An iron atom occupying a gallium lattice site adjacent to the lithium interstitial in hexagonal gallium nitride (charge 0, spin 2, about Cs symmetry, nucleus: Ga with 4 N at 1.92 to 2.00 Å and 1 Li at 2.36 Å, 3.39 Å from the atom with the most spin, mean of 2 alike) was studied in PBEsol on HSE06 geometries (remark: the isotropic part lacks core polarization), where its isotropic hyperfine parameter a(⁶⁹Ga) equals 7.32 MHz and its dipolar hyperfine coupling T(⁶⁹Ga) (A∥ = A_iso + 2T) equals 0.65 MHz.